Br substituting for B (3-fold site) in Ti3B4 (space group Immm) (12.5% Br) was studied in PBEsol, where its density of states within about 0.4 eV of the Fermi level equals 0.305 states/eV per atom.
A neutral manganese antisite on the phosphorus site (MnP) in RhMnCaP2 (space group I-4m2) (25-site supercell) was studied in HSE06, where its density of states within about 0.4 eV of the Fermi level equals 0.279 states/eV per atom, its spin polarisation near the Fermi level equals 17.61 %, its net spin moment of the cell equals 24.02 μB and its largest spin moment on one atom equals 3.869 μB.